r2SCAN+rVV10 gives tetragonal CoPt(001) on a cubic Pt(100) substrate a work of separation of 5.81 J/m², a shortest distance across of 2.61 Å and a contact potential of -1.46 eV.
r2SCAN+rVV10 gives tetragonal SmSF(001) on a cubic CaS(100) substrate a work of separation of 1.24 J/m², a shortest distance across of 2.66 Å and an interface dipole of 1.94 eV.
r2SCAN+rVV10 gives trigonal CaMg2Sb2(0001) on a trigonal SrMg2Sb2(0001) substrate, lattice match 2 a work of separation of 1.33 J/m², a shortest distance across of 2.89 Å and an interface dipole of 0.0782 eV.
r2SCAN+rVV10 gives C2/m Nb2Se(001) on P-3m1 BaMg2P2(10-11) (remark: this method failed a lab check: work of separation) a work of separation of 0.882 J/m².
r2SCAN+rVV10 gives tetragonal ThOS(001) on a tetragonal LaOCl(001) substrate a work of separation of 1.12 J/m², a shortest distance across of 2.94 Å and an interface dipole of 0.160 eV.
r2SCAN+rVV10 gives tetragonal Ta2Se(001) on an orthorhombic CrB4(101) substrate a work of separation of 0.611 J/m², a shortest distance across of 2.68 Å and a contact potential of -1.41 eV.
r2SCAN+rVV10 gives cubic CoCr2O4(111) on a hexagonal WSe2(0001) substrate a work of separation of 0.313 J/m², a shortest distance across of 2.65 Å and an interface dipole of 0.498 eV.
r2SCAN+rVV10 gives rhombohedral B6P(01-12) on an orthorhombic AlInN2(100) [wurtzite (11-20)] substrate a work of separation of 3.57 J/m², a shortest distance across of 1.52 Å and an interface dipole of 0.706 eV.
r2SCAN+rVV10 predicts that cubic Ni(111) on a hexagonal NiSb(0001) substrate has a work of separation of 2.53 J/m², a shortest distance across of 2.35 Å and a contact potential of 0.440 eV.
r2SCAN+rVV10 gives cubic Xe(111) on a monoclinic HfZrO4(001) [ferroelectric hafnia (100)] substrate a work of separation of 0.208 J/m², a shortest distance across of 3.55 Å and an interface dipole of -0.339 eV.
r2SCAN+rVV10 gives hexagonal GaN(0001)A on a hexagonal GaS(0001) substrate, lattice match 2 a work of separation of 0.476 J/m², a shortest distance across of 1.65 Å and an interface dipole of -0.164 eV.
r2SCAN+rVV10 predicts that Pnma GeS(100) on F-43m DyNiSb(110) has a work of separation of 1.13 J/m², a shortest distance across of 2.28 Å and an interface dipole of 0.0754 eV.
r2SCAN+rVV10 gives tetragonal Sr3Ti2O7(001) on a tetragonal Cu2ZnSnS4(001) substrate, lattice match 2 a work of separation of 1.17 J/m², a shortest distance across of 2.02 Å and an interface dipole of -2.25 eV.
r2SCAN+rVV10 gives rhombohedral CuInO2(11-20) on a tetragonal SnO2(110) substrate, lattice match 2 a work of separation of 1.55 J/m², a shortest distance across of 2.08 Å and an interface dipole of -1.18 eV.
r2SCAN+rVV10 gives rhombohedral As(0001) on a hexagonal Ti3Al(0001) substrate a work of separation of 2.34 J/m², a shortest distance across of 2.41 Å and a contact potential of 0.0675 eV.
r2SCAN+rVV10 predicts that cubic Cs(100) on a tetragonal LaCuOS(001) substrate (remark: this method failed a lab check: work of separation) has a work of separation of 0.845 J/m².